Calculated properties

formula & case & functional & remark & result \\
\hline
a-SiO2 (4.1 OH/nm²) & reaction O-H* + Zr(NMe2)4 → O-Zr(NMe2)3* + HNMe2 (Zr(NMe2)4 = tetrakis(dimethylamido)zirconium) at a full inhibitor layer of (dimethylamino)trimethylsilane (bound by SiMe3(NMe2) + H* → SiC3H9* + C2H7N; 2.8 per nm²), A = 1.45 nm², P = 10 Pa & transition-state theory on r2SCAN+rVV10 & not checked against measurements; one patch of a glass that a learned potential made; the slab has a lower form; with estimated vibrations & log10 of the net rate per site in s⁻¹ at 150 °C, ignoring competing reactions -15.7; log10 of the net rate per site in s⁻¹ at 250 °C, ignoring competing reactions -13.9; log10 of the net rate per site in s⁻¹ at 350 °C, ignoring competing reactions -12.7 \\
pristine Ru(0001) & reaction RuO4 → RuO3* + O* at a full inhibitor layer of acetylacetone (enol) (bound by Hacac → C5H7O2* + ½ H2; 2.5 per nm²), less one molecule per cell,, A = 1.57 nm², P = 10 Pa & transition-state theory on r2SCAN+rVV10 & not checked against measurements; other bonds change too; with estimated vibrations & log10 of the net rate per site in s⁻¹ at 150 °C, ignoring competing reactions 4.3; log10 of the net rate per site in s⁻¹ at 250 °C, ignoring competing reactions 4.3; log10 of the net rate per site in s⁻¹ at 350 °C, ignoring competing reactions 4.2 \\
a-Si3N4 slab terminated by NH2 (4.3 nm⁻²) and NH (4.3 nm⁻²) & reaction N-H* + SiPh(OMe)3 → N-SiPh(OMe)2* + MeOH (SiPh(OMe)3 = trimethoxy(phenyl)silane), A = 1.16 nm², P = 10 Pa & transition-state theory on ωB97M-V//r2SCAN+rVV10 & r2SCAN+rVV10 missed its lab check on sticking probabilities; its edge-sharing tetrahedra may be unusually reactive; one patch of a glass that a learned potential made; the adsorbed and transition states count from slightly different forms of the surface; the slab has a lower form & log10 of the net rate per site in s⁻¹ at 150 °C, ignoring competing reactions -7.4; log10 of the net rate per site in s⁻¹ at 250 °C, ignoring competing reactions -6.7; log10 of the net rate per site in s⁻¹ at 350 °C, ignoring competing reactions -6.2; log10 of the net rate per site in s⁻¹ at 450 °C, ignoring competing reactions -5.8 \\
bare W(110) & reaction C3H9Si* + H2O → C3H10Si + OH* at a full inhibitor layer of chlorotrimethylsilane (bound by SiMe3Cl → SiC3H9* + Cl*; 2.0 per nm²), 1.48 nm² cell, gas at 10 Pa & transition-state theory on rev-vdW-DF2//r2SCAN+rVV10 & r2SCAN+rVV10 missed its lab check on layers' densities and losses; includes a rearrangement of the surface; the adsorbed product is no minimum; the products lie above the transition state & log10 of the net rate per site in s⁻¹ at 150 °C, ignoring competing reactions -4.5; log10 of the net rate per site in s⁻¹ at 250 °C, ignoring competing reactions -0.1; log10 of the net rate per site in s⁻¹ at 350 °C, ignoring competing reactions 2.6; log10 of the net rate per site in s⁻¹ at 450 °C, ignoring competing reactions 2.6 \\
amorphous Al2O3 with 7.2 OH per nm² & reaction [C5H7O2]* + AlMe2(OiPr) → Me* + [C5H7O2]AlMe(OiPr)* (AlMe2(OiPr) = isopropoxodimethylaluminium) at a full inhibitor layer of acetylacetone (enol) (bound by Hacac + OH* → C5H7O2* + H2O; 3.6 per nm²), 1.11 nm² cell, gas at 10 Pa & transition-state theory on ωB97M-V//r2SCAN+rVV10 & not checked against measurements; a higher saddle may lie on the way; a product has no bond to the surface, and might desorb; an unconfirmed saddle; one patch of a glass that a learned potential made; the slab has a lower form; with estimated vibrations & log10 of the net rate per site in s⁻¹ at 150 °C, ignoring competing reactions -13.9; log10 of the net rate per site in s⁻¹ at 250 °C, ignoring competing reactions -10.3; log10 of the net rate per site in s⁻¹ at 350 °C, ignoring competing reactions -9.3 \\
TiN(111) ending in a complete oxygen layer at the would-be nitrogen sites, with every third O atom bonded to H & reaction Ru(chd)(CO)3 → Ru(chd)(CO)2* + CO (Ru(chd)(CO)3 = tricarbonyl(1,3-cyclohexadiene)ruthenium), A = 0.93 nm², P = 10 Pa & transition-state theory on rev-vdW-DF2//r2SCAN+rVV10 & this method missed its lab check on sticking probabilities & log10 of the net rate per site in s⁻¹ at 150 °C, ignoring competing reactions -11.4; log10 of the net rate per site in s⁻¹ at 250 °C, ignoring competing reactions -9.2; log10 of the net rate per site in s⁻¹ at 350 °C, ignoring competing reactions -7.6; log10 of the net rate per site in s⁻¹ at 450 °C, ignoring competing reactions -6.5 \\
a-HfO2 (6.7 OH/nm²) & reaction O-[C4H12NSi]* + HfI4 → O-HfI3* + [C4H12NSi]I at a full inhibitor layer of bis(dimethylamino)dimethylsilane (bound by SiMe2(NMe2)2 + H* → SiC4H12N* + C2H7N; 1.7 per nm²), A = 1.19 nm², P = 10 Pa & transition-state theory on ωB97M-V//r2SCAN+rVV10 & not checked against measurements; an unconfirmed saddle; one patch of a glass that a learned potential made; with estimated vibrations & log10 of the net rate per site in s⁻¹ at 150 °C, ignoring competing reactions -14.7; log10 of the net rate per site in s⁻¹ at 250 °C, ignoring competing reactions -12.4; log10 of the net rate per site in s⁻¹ at 350 °C, ignoring competing reactions -10.8 \\
pristine Mo(110) & reaction [O]* + MoCp2H2 → H* + [O]MoH(C5H5)2 (MoCp2H2 = bis(cyclopentadienyl)dihydridomolybdenum) at a full inhibitor layer of acetic acid (bound by AcOH → C2H3O* + O* + ½ H2; 3.9 per nm²), less one molecule per cell,, A = 1.54 nm², P = 10 Pa & transition-state theory on optB88-vdW//r2SCAN+rVV10 & not checked against measurements; a spectator ligand has slipped on or left its metal; from a constrained structure, not a true saddle; with estimated vibrations & log10 of the net rate per site in s⁻¹ at 150 °C, ignoring competing reactions -24.6; log10 of the net rate per site in s⁻¹ at 250 °C, ignoring competing reactions -17.0; log10 of the net rate per site in s⁻¹ at 350 °C, ignoring competing reactions -13.4 \\
amorphous TiO2 with 4.1 OH per nm² & reaction O-H* + MoCp2H2 → O-MoH2(C5H5)* + CpH (MoCp2H2 = bis(cyclopentadienyl)dihydridomolybdenum), 1.46 nm² cell, gas at 10 Pa & transition-state theory on r2SCAN+rVV10 & this method missed its lab check on sticking probabilities; a lower path may exist; one patch of a glass that a learned potential made; with estimated vibrations & log10 of the net rate per site in s⁻¹ at 150 °C, ignoring competing reactions -5.7; log10 of the net rate per site in s⁻¹ at 250 °C, ignoring competing reactions -3.7; log10 of the net rate per site in s⁻¹ at 350 °C, ignoring competing reactions -3.4; log10 of the net rate per site in s⁻¹ at 450 °C, ignoring competing reactions -3.1 \\
a-MoO3 surface (4.1 OH nm⁻²) representing the native oxide of molybdenum & reaction O-H* + butanal → O-(butanal·H)*, A = 1.46 nm², P = 10 Pa & transition-state theory on HSE06-D3(BJ)//r2SCAN+rVV10 & r2SCAN+rVV10 missed its lab check on sticking probabilities; an upper limit; from a constrained structure, not a true saddle; one patch of a glass that a learned potential made; the product can fall back, so it assumes a further step that takes 1 s; with estimated vibrations & log10 of the net rate per site in s⁻¹ at 150 °C, ignoring competing reactions -2.2; log10 of the net rate per site in s⁻¹ at 250 °C, ignoring competing reactions -4.6; log10 of the net rate per site in s⁻¹ at 350 °C, ignoring competing reactions -6.2; log10 of the net rate per site in s⁻¹ at 450 °C, ignoring competing reactions -7.3 \\
Si(100)-(2×1), with one H on each dimer atom & reaction AcOH → OAc* + H* (by O-H scission, opening one of the surface's Si-Si bonds; AcOH = acetic acid), 1.18 nm² cell, gas at 10 Pa & transition-state theory on HSE06-D3(BJ)//r2SCAN+rVV10 & r2SCAN+rVV10 missed its lab check on sticking probabilities; with estimated vibrations & log10 of the net rate per site in s⁻¹ at 150 °C, ignoring competing reactions -13.7; log10 of the net rate per site in s⁻¹ at 250 °C, ignoring competing reactions -11.0; log10 of the net rate per site in s⁻¹ at 350 °C, ignoring competing reactions -9.2; log10 of the net rate per site in s⁻¹ at 450 °C, ignoring competing reactions -8.5 \\
hydroxylated m-ZrO2(-111) with 4.5 bridging OH/nm² & reaction MoCl5 → MoCl4* + Cl* at a full inhibitor layer of aniline (bound by aniline + OH* → C6H6N* + H2O; 2.3 per nm²), A = 1.33 nm², P = 10 Pa & transition-state theory on rev-vdW-DF2//r2SCAN+rVV10 & not checked against measurements; an unconfirmed saddle; other bonds change too; the product can fall back, so it assumes a further step that takes 1 s; with estimated vibrations & log10 of the net rate per site in s⁻¹ at 250 °C, ignoring competing reactions -0.6; log10 of the net rate per site in s⁻¹ at 400 °C, ignoring competing reactions -3.0; log10 of the net rate per site in s⁻¹ at 550 °C, ignoring competing reactions -5.0 \\
AlN(0001), with NH2 on three in four of the top Al atoms and NH3 on the rest & reaction N-H* + MoCl5 → N-MoCl4* + HCl, 1.00 nm² cell, gas at 10 Pa & transition-state theory on HSE06-D3(BJ)//r2SCAN+rVV10 & r2SCAN+rVV10 missed its lab check on sticking probabilities; a lower path may exist; a proton moves first, over the path's highest saddle; includes a surface proton's move; other bonds change too; the polar slab has an unscreened field & log10 of the net rate per site in s⁻¹ at 150 °C, ignoring competing reactions 2.1; log10 of the net rate per site in s⁻¹ at 250 °C, ignoring competing reactions 1.5; log10 of the net rate per site in s⁻¹ at 350 °C, ignoring competing reactions 1.1; log10 of the net rate per site in s⁻¹ at 450 °C, ignoring competing reactions 0.8 \\